Calculated properties

## the intermediate in the aqueous cleavage of the Si-H bond of Si(SiH3)(CH3)(OH)-H (a cluster model of silicon with carbon) by HF2⁻, 3 further explicit waters, etchant at 1 mol/L, associative path; at this point: adduct
B3LYP-D4/C-PCM results
Si-H distance (bond to the leaving group): 1.488 Å
Si-F distance (new bond): 1.779 Å
angle between the new bond and the bond to the leaving group: 90 degrees

## NiAl(110)/3C-SiC(111) CSL heterointerface (Si-terminated SiC) with interstitial C, one solute atom per 1.16 nm², with SiC strained 1.4% and -0.6% to fit a 10:14 surface-cell match at 10.9° rotation
RPBE results
remark: not checked against measurements; an idealized interface, with no sites tried inside the SiC
segregation energy from an interstitial site in bulk NiAl (negative if bound) (most stable site): -1.96 eV